Simulation summary

Within HSE06-D3//r2SCAN+rVV10, HfCp(NMe2)3 adsorbed on bare Si(100), with buckled dimers (p(2×2)) (non-dissociative adsorption, θ = 0.85 nm⁻²) (remark: the same calculation in r2SCAN+rVV10 missed its lab check; partly dissociated, with a bond stretched by over 18%) is found to have an adsorption energy (negative if bound) of -3.52 eV.

Within HSE06-D3//r2SCAN+rVV10, SiH(NMe2)3 adsorbed on α-cristobalite SiO2(101) with 4.9 Si-CH3 per nm² (coverage 0.61 per nm², intact) (remark: not checked against measurements) is found to have an adsorption energy (negative if bound) of -0.68 eV.

Within r2SCAN+rVV10, (3-aminopropyl)triethoxysilane adsorbed on hydroxylated α-Al2O3(0001), with 15.3 bridging OH per nm² (non-dissociative adsorption, θ = 0.73 nm⁻²) (remark: not checked against measurements) is found to have an adsorption energy (negative if bound) of -1.42 eV.

Within rev-vdW-DF2//r2SCAN+rVV10, MeCHO adsorbed on hydroxylated monoclinic HfO2(-111), with 2.3 terminal OH and 2.3 bridging OH per nm² (non-dissociative adsorption, θ = 0.76 nm⁻²) (remark: not checked against measurements; a bond of the surface opens) is found to have an adsorption energy (negative if bound) of -1.18 eV.